First-principles data

crystal & case & functional & remark & result \\
\hline
V_N near the interfaces of SiO2 on polar-terminated GaN & 1.3 Å from the SiO2/Ga-face GaN(0001) interface (interface 1), on the GaN side & r²SCAN & one site in one model; a metastable level in HSE06; the defect moves or rebonds away from this site; includes a wider rearrangement of the stack; a lower state of another sort isn't counted; its rebonding leaves an atom further out short of a bond; the same calculation in HSE06 missed its lab check & trap energy ET − EV for the +3/+2 transition, with respect to the GaN valence band 1.46 eV \\
O vacancy in the near-interface region of the SiO2/4H-SiC stack with polar interfaces, model 3 & 0.6 Å into the amorphous SiO2 from interface 2, the C face, (000-1), of 4H-SiC against SiO2, total charge 0, reaction: Si-C + HF → Si-F + H-C & r2SCAN+rVV10 & one path at one site in one model; may include a change elsewhere in the stack; not checked against measurements & forward barrier height 2.48 eV; backward barrier 3.29 eV; ΔE = E_final − E_initial -0.81 eV \\
(CH3)2NNH2 on (111)-oriented iridium with a preadsorbed MeCp density of 1.9 × 10¹⁴ cm⁻² & supercell area of 1.61 nm² & RPBE//rev-vdW-DF2 & the same calculation in rev-vdW-DF2 missed its lab check on clean surfaces; the clean surface's cell may differ in width & coverage-induced change in adsorption energy from the clean surface (positive if weaker) 0.48 eV \\
short-circuited Ru(0001)/ZrO2(111)/Ru(0001) capacitor with a polar Pca2_1 film & 6 cation planes thick, hcp Ru strained to fit the film, abrupt single-domain model, polarization counted from cubic fluorite, with 1/2 O added for each outermost cation at its top interface & r2SCAN+rVV10 & not checked against measurements; such voltages were far off in lab checks, mostly with the wrong sign & built-in voltage (ΦBn,top − ΦBn,bottom)/q at D = 0 0.34 V \\